Simulation summary

r2SCAN+rVV10 with HSE06 band edges predicts that the h-YInO3(10-10)/orthorhombic Ag2GeS3(010) heterojunction has a valence offset (film less substrate) of -1.65 eV and a conduction offset (film less substrate) of 0.30 eV.

r2SCAN+rVV10 gives MoC(10−10) (tungsten carbide type) with a Mo(110) overlayer a work of separation of 5.96 J/m², a work of adhesion (at most twice the metal's surface energy) of 5.96 J/m², a contact angle of 40 degrees and a spacing of 1.56 Å.

r2SCAN with HSE06 band edges predicts that a Sc3In contact on InAlAs2(001) (remark: this method failed its lab check) has an electron barrier of 0.10 eV and a hole barrier of 1.26 eV.

a dielectric-dependent hybrid + spin-orbit coupling predicts that the interface of La0.5Bi0.5LuO3 with BaZr0.5Sn0.5O3 on LaLuO3(001) (remark: this method failed a lab check: barrier for electrons) has an electron barrier from the first layer into the second of 1.221 eV.

r2SCAN+rVV10 predicts that a cubic LaP(100)/cubic YNiBi(100) junction has a work of separation of 1.48 J/m², a shortest distance across of 2.33 Å and an interface dipole of -0.50 eV.

r2SCAN+rVV10 predicts that the PdSe2/PtSSe vdW heterojunction has a binding energy of 15.46 meV/Å², a spacing of 3.276 Å and an interface dipole of -0.007 eV.

r2SCAN+rVV10 gives a cubic Ir(111)/trigonal SrZn2As2(0001) junction (remark: this method failed a lab check: work of separation) a work of separation of 2.21 J/m².

r2SCAN+rVV10 with HSE06 band edges predicts that Pm-3m NdZn(110) on Cm AlGa3N4(010) [wurtzite (11-20)] (remark: this method failed a lab check: a barrier's change between two metals on one substrate; 4f levels left out) has an electron barrier of 1.29 eV and a hole barrier of 2.44 eV.